Simulation summary

* 4H-SiC in P63mc, interstitial Mo, 4H polytype, charge +1, spin 1/2, about C3v symmetry, nucleus: Mo with 6 Si at 2.19 to 2.57 Å and 6 C at 2.19 to 2.31 Å, part of the defect and with the most spin: r2SCAN on HSE06 geometries (remark: not checked against measurements) eQV_zz/h for ⁹⁵Mo -3.69 MHz